Simulation summary

| compound | space group | case | method | result |
|---|---|---|---|---|
| calcium hafnium nitride (Ca2Hf2N3) | R-3m, rhombohedral | - | optB86b-vdW | formation energy from the elements -1.54 eV/atom |
| VRu3C | Pm-3m | (111) surface | r²SCAN | γ_surf 2.16 J/m² |
| Pt2Ag intermetallic | P-3m1, trigonal | - | optB86b-vdW | atomic volume 15.8 Å³/atom |
| copper gallium titanium oxide (CuGaTi2O6) | C2/m, monoclinic | - | r²SCAN | high-frequency dielectric constant ε_∞ 4.97; min. optical phonon freq. (Γ point) 86 1/cm; highest optical phonon frequency for q → 0 including the nonanalytic term 772 1/cm; lowest polar transverse optical phonon frequency ω_TO 111 1/cm; static birefringence Δn(0) 3.90 |
| NaBiFeTaO6 | R3, rhombohedral | - | r²SCAN+U | calculated E_gap 2.77 eV |
| TaCOF7 | Cm, monoclinic | - | BSE on r²SCAN | C K-edge XLD 29.40 Mb; BSE depth of the lowest-energy C K-edge XAS peak below the CBM 8.2 eV |
| Zr3Nb2Sb3 | P63/mcm | - | r²SCAN | atomic volume 21.2 Å³/atom |
| FeCoNi6 intermetallic | Fm-3m, cubic | - | phonons alone in PBEsol, with the spins held in order, at 300 K | phonon contribution to the electrical resistivity at 300 K 2.08 μΩ-cm; phonon-limited electron mean free path at 300 K 66.6 nm |